SiClI₂(ads) on TaSi₂(101̄2) with Si termination by rev-vdW-DF2 → shortest bond from adsorbate Si to surface Ta 2.56 Å, shortest bond from adsorbate I to surface Si 3.10 Å, shortest bond from adsorbate I to surface Ta 3.11 Å, Cl-Si bond length within the adsorbate 2.10 Å, longest Si-I bond length within the adsorbate 2.71 Å
trisilylamine adsorbed on bare Ta(110), coverage 0.81 per nm², reacted: split into Si3NH3 (on Ta) and 6 × H (on Ta), 6 Si-H bonds opened by rev-vdW-DF2 → shortest bond from adsorbate Si to surface Ta 2.53 Å